First-principles data

Calculations on Te(Se) in TaMoS₂Se₂ (P6̄m2, no. 187) (substituted fraction x = 1/8) with DFT-r2SCAN (remark: doubtful: it includes the strain energy of another functional's geometry) yield a substitution energy of 0.75 eV.
With RPBE, we obtain for C(N) (next to 3 Ti and 3 V) in VZrTiN₃ (P3m1, no. 156) (substituted fraction x = 1/12) (remark: doubtful: it includes the strain energy of another functional's geometry) a substitution energy of 1.03 eV.
With DFT-PBEsol, we obtain for Cu(Co) in half-Heusler MnCoSb (F4̄3m, no. 216) (substituted fraction x = 1/8) (remark: doubtful: it includes the strain energy of another functional's geometry) a substitution energy of 0.42 eV.
Calculations on Cu(Mg) in MgZnO₂ (R3̄m, no. 166) (biaxial ε∥ = -1.6% in (0001) ({111} in cubic indices), 1/7 substitution) with PET-OMat-S (machine-learned potential) yield a substitution energy of 4.83 eV.